DFT results

Within an optimally tuned hybrid (PBE-based, with a spin-orbit correction), ZnTe (space group P6422) is found to have a calculated E_g^dir − E_g (optimally tuned hybrid) of 0.03 eV.